DFT results

Calculations on MoW3Ge3Si5 [Cm] (under uniaxial strain of +0.8% in the [001] direction) with SCAN yield a near-Fermi-level density of states (DOS, window half-width ≈ 0.4 eV) of 0.137 states/eV per atom.

With AM05, we obtain for Sr3Ru2O7 [I4/mmm] a near-Fermi-level density of states (DOS, window half-width ≈ 0.4 eV) of 0.534 states/eV per atom, a spin polarization around the Fermi energy of -9.23 % and a maximum site-projected spin moment of 0.765 μ_B.

With r2SCAN+rVV10, we obtain for Hf5S6Se2Te2 [Cm] (under uniaxial strain of -1% in the [100] direction) (remark: doubtful) a near-Fermi-level density of states (DOS, window half-width ≈ 0.4 eV) of 0.088 states/eV per atom.

Calculations on FeNi2O4 [Fd-3m] (-1.5% biaxial strain in the (001) plane) with DFT-PBEsol (remark: doubtful) yield a near-Fermi-level density of states (DOS, window half-width ≈ 0.4 eV) of 0.746 states/eV per atom, a strain-induced change in total energy of 1.919 meV per atom and an average in-plane stress (tensile positive) of -2.483 GPa.